Calculated properties

formula & symmetry & case & theory & remark & result & experiment \\
\hline
cubic BaTiO3 & Pm-3m & +2% biaxial strain in the (001) plane & WC & - & calculated smallest direct gap 1.789 eV & unstrained BaTiO3 (Pm-3m): band gap 3.41 eV (thermal gap from high-temperature equilibrium conductivity (above 600 C), conductivity minimum vs PO2) \\
Ti4CN & No. 13 & - & GGA-PBE & - & lattice constant a 5.351 Å; lattice constant b 5.940 Å; lattice constant c 5.348 Å; density 4.604 g/cm³; mean distance to the nearest neighbour 2.077 Å; β of the conventional cell 112.7 ° & - \\
paraelectric LN & - & (11-20) plane strained biaxially by -1% & GGA-PBE & - & energy relative to the unstrained cell 2.385 meV/atom; mean in-plane stress, positive in tension -3.259 GPa & - \\
CsCl-type RuTi & - & (001) plane strained biaxially by -0.8% & GGA-PBE & - & calculated band gap 0.00 eV & unstrained RuTi (B2, Pm-3m): band gap 0 eV (a metal, no gap) \\
AgGaNiPd & No. 8 & - & GGA-PBE & - & mean distance from the Ga site to its 12 nearest neighbours 2.765 Å & - \\
AlPb2 & No. 139 & - & GGA-PBE & - & density 8.902 g/cm³; mean distance to the nearest neighbour 3.146 Å; lattice constant a 3.572 Å; lattice constant c 12.90 Å; mean distance from the Pb site to its 13 nearest neighbours 3.494 Å & - \\
AgLiO & No. 160 & - & GGA-PBE & - & density of states within about 0.4 eV of the Fermi level 0.472 states/eV per atom & - \\
Hg2PI & P3m1 & - & GGA-PBEsol & - & volume 27.2 Å³ per atom & - \\
ZnSnSeTe & No. 156 & - & GGA-PBE & - & density 4.779 g/cm³; mean distance to the nearest neighbour 2.669 Å; lattice constant a 4.319 Å; lattice constant c 8.404 Å; mean distance from the Sn site to its 4 nearest neighbours 3.034 Å & - \\
antifluorite dipotassium telluride & - & - & GGA-PBEsol & - & calculated band gap 1.85 eV & - \\
Co3YB2 & No. 191 & - & GGA-PBE & - & density 7.315 g/cm³; mean distance to the nearest neighbour 2.219 Å; lattice constant a 5.006 Å; lattice constant c 3.005 Å; mean distance from the Y site to its 20 nearest neighbours 2.919 Å & a = 5.033 Å (298 K) \\
Ga2InP3 & No. 44 & under 1 GPa pressure & GFN1-xTB (tight binding) & - & shear modulus (Hill average) 36.10 GPa; Young's modulus (Hill average) 93.71 GPa; Poisson's ratio (Hill average) 0.298; longitudinal speed of sound in a polycrystal 5.489 km/s; transverse speed of sound in a polycrystal 2.945 km/s; elastic Debye temperature 343.8 K & - \\
AlScGaInO6 & No. 8 & under 5 GPa pressure & GGA-PBE & - & longest distance from O to its first shell of neighbours 2.198 Å; change in volume -3.503 % & - \\
Al4PSb2As & No. 6 & - & GGA-PBE & - & volume 25.8 Å³ per atom & - \\
Al2NiNb & No. 225 & - & LDA & - & density of states within about 0.2 eV of the Fermi level 0.924 states/eV per atom; mean Fermi velocity 2.760 10⁵ m/s & - \\
ScMgS2I & No. 119 & - & GGA-PBE & - & mean electron mass 0.97 electron masses & - \\
Sb2Cl3Br3 & Pm & - & LDA & doubtful: it includes the strain energy of another functional's geometry & energy of formation -0.89 eV per atom & - \\
AlSc3N4 & No. 139 & (001) plane strained biaxially by -0.5% & GGA-PBEsol & - & lattice constant a 4.388 Å; lattice constant c 8.731 Å; density 4.304 g/cm³; mean distance to the nearest neighbour 2.152 Å; shortest distance from N to its first shell of neighbours 2.097 Å; longest distance from N to its first shell of neighbours 2.268 Å & - \\
Ti2HfSr3O9 & No. 164 & - & LDA (VWN) & - & calculated smallest direct gap 2.384 eV & - \\
MoHfN2 & No. 187 & (0001) plane strained biaxially by -0.75% & PET-OMAD-S (machine-learned potential) & - & volume 10.4 Å³ per atom & - \\
Ga4PAs2Sb & No. 6 & (100) plane strained biaxially by -1% & GFN1-xTB (tight binding) & - & energy relative to the unstrained cell 1.910 meV/atom; mean in-plane stress, positive in tension -1.259 GPa & - \\
MnBaGe2O7 & No. 63 & - & r²SCAN & - & net moment 0.00 μB per atom & - \\
FeCrB8 & No. 12 & - & r²SCAN+rVV10 & - & density of states within about 0.2 eV of the Fermi level 0.091 states/eV per atom & - \\
GaIn3TeSe3 & No. 8 & under uniaxial strain of +2% in the [001] direction & PBE+D3(BJ) & - & volume 29.6 Å³ per atom & - \\
copper indium oxide & No. 156 & under uniaxial strain of +3% in the [0001] direction & AM05 & - & density of states within about 0.2 eV of the Fermi level 0.436 states/eV per atom; mean Fermi velocity 1.900 10⁵ m/s; energy relative to the unstrained cell 2.477 meV/atom; uniaxial stress, positive in tension 2.205 GPa & - \\
Al2AgCuSc4 & No. 123 & - & MACE-MPA-0 (machine-learned potential) & - & volume 19.4 Å³ per atom & - \\
alpha-elemental gallium & - & - & GGA-PBE & doubtful & mean Fermi velocity 7.241 10⁵ m/s; energy relative to the I-43d structure -18.63 meV/atom & - \\
TaZrN2 & No. 187 & under uniaxial strain of -1.5% in the [11-20] direction & GGA-PBE & - & lowest optical phonon at the zone centre (negative if imaginary) 134.2 cm⁻¹ & - \\
TaBiSe4 & No. 187 & (0001) plane strained biaxially by +0.75% & PBE+D3(BJ) & - & lattice constant a 3.583 Å; lattice constant c 13.13 Å; density 8.030 g/cm³; mean distance to the nearest neighbour 2.755 Å; shortest distance from Bi to its first shell of neighbours 2.876 Å; longest distance from Bi to its first shell of neighbours 2.876 Å & - \\
MoCr2NbP4 & No. 6 & under 6 GPa pressure & GGA-PBE & - & density of states within about 0.2 eV of the Fermi level 0.598 states/eV per atom; spin polarisation near the Fermi level 8.87 %; largest spin moment on one atom 1.974 μB & - \\
PdLiPt3 & No. 8 & - & GGA-PBE & doubtful: it includes the strain energy of another functional's geometry & energy relative to the P2/m order 90.06 meV/atom & - \\
GaBaBO3F2 & No. 190 & in the BaAlBO3F2 lattice & GGA-PBEsol & - & bulk modulus 86 GPa & - \\